Calculated properties

Task: estimate the DFT (r2SCAN) result for monoclinic BiCdS₂Br (space group C2/m, no. 12).
Answer: average Bader volume of Bi 23.4 Å3, average Bader volume of Cd 17.0 Å3, average Bader volume of S 26.6 Å3 and average Bader volume of Br 33.5 Å3

Task: estimate the DFT (r2SCAN) result for the 119Sn Mössbauer parameters of hexagonal Mn₄GaSnC₂ (space group P-6m2, no. 187).
Answer: δ(Sn) relative to CaSnO₃ or SnO₂ 2.17 mm/s, quadrupole splitting ΔE_Q of Sn 1.25 mm/s, EFG tensor eigenvalue V_zz for Sn -15.1 ×10²¹ V/m² and (V_xx − V_yy)/V_zz at the Sn site 0.00

Q: What does r2SCAN+U shifted to the HSE06 gap give for trigonal SrUTaO₆ (space group P-31c, no. 163)?
A: The refractive index for 589 nm light polarised normal to the c axis is 2.06 and the n (E ∥ c, λ = 589 nm) is 1.86.

Q: What does DFT (r2SCAN) give for tetragonal CaOs₂P₂ (space group I4/mmm, no. 139)?
A: The total DOS at the Fermi energy calculated with SOC is 0.28 per eV per atom and the cohesive energy E_c including the spin-orbit interaction is 5.60 eV per atom.

Q: What does r2SCAN + SOC give for orthorhombic KNaSe (space group Pnma, no. 62)?
A: The spin-splitting energy ΔE (VB) is 0.00 meV, the linear-in-k valence-band spin-splitting parameter is 0.00 eV Å, the conduction-band spin splitting Δ_c is 0.00 meV and the conduction band spin splitting parameter α_c is 0.00 eV Å.

Task: estimate the hybrid DFT (HSE06) result for monoclinic Y₃NS₃ (space group P2₁/c, no. 14).
Answer: calculated energy gap 3.20 eV

Task: estimate the DFT (r2SCAN) result for cubic plutonium dihydride (space group Fm-3m, no. 225).
Answer: opaque-surface solar absorptance α_sol 61 %, visible transmittance T_vis at a film thickness of 10 nm 53 % and ⟨ε_2^inter⟩ (800–2500 nm) 13

Q: What does r2SCAN+rVV10 give for trigonal Cs₂LaLuS₄ (space group P-3m1, no. 164)?
A: The avg. Bader charge (Cs) is 0.78 e, the avg. Bader charge (La) is 1.90 e, the avg. Bader charge (Lu) is 2.02 e and the avg. Bader charge (S) is -1.37 e.

Q: What does DFT (r2SCAN) give for hexagonal Ti₃Rh₂Ga₃ (space group P-62m, no. 189)?
A: The C_abs/V of a small sphere in water (400–700 nm) is 12 μm²/μm³ and the C_abs/V of a small sphere in water (700–1350 nm) is 3.7 μm²/μm³.

Q: What does DFT (r2SCAN) give for Mg5MnAg6 (space group Immm)?
A: The E_f is -0.16 eV per atom.

Q: What does DFT (r2SCAN) give for B2 CoGa (space group Pm-3m, no. 221)?
A: The per-atom electron population of the occupied Co(3d) states is 8.0, the normalized first moment of the occupied Co 3d projected density of states about E_F is -1.80 eV, the per-atom electron population of the occupied Ga(4s) states is 1.0, the normalized first moment of the occupied Ga 4s projected density of states about E_F is -7.80 eV, the per-atom electron population of the occupied Ga(4p) states is 2.4 and the normalized first moment of the occupied Ga 4p projected density of states about E_F is -4.64 eV.

Q: What does DFT (r2SCAN) give for tetragonal CoRh₃Al₄ (space group P4/mmm, no. 123) (remark: metallic, and in good metals electrons carry most of the heat)?
A: The B/G is 1.73, the longitudinal speed of sound is 6.87 km/s, the shear wave velocity is 3.93 km/s, the average sound speed v_avg is 4.36 km/s, the Θ_D is 556 K and the minimum lattice thermal conductivity is 1.5 W/m·K.

Task: estimate the r2SCAN+rVV10 result for monoclinic Tl₂Mn₂InSe₆ (space group C2/m, no. 12).
Answer: calculated energy gap 0.00 eV

Task: estimate the r2SCAN+rVV10 result for trigonal KSrPuBr₆ (space group P-31c, no. 163).
Answer: E_f -2.08 eV per atom

Task: estimate the DFT (r2SCAN) result for monoclinic CuCrHfS₄ (space group Cm, no. 8).
Answer: electron effective mass along b 0.33 m₀, conduction-band effective mass at 15° from [10−1] 0.86 m₀ and conduction-band effective mass at 24° from [101] 5.2 m₀

Task: estimate the DFT (r2SCAN) result for monoclinic Cu₃Ag₂Au₄ (space group C2/m, no. 12).
Answer: D(E_F) 0.27 per eV per atom